crystal & space group & functional & mean plasma frequency [eV] \\
\hline
IrNi$_{2}$Nb & Pmmn, orthorhombic & PBEsol, from the Fermi surface & 2.25 \\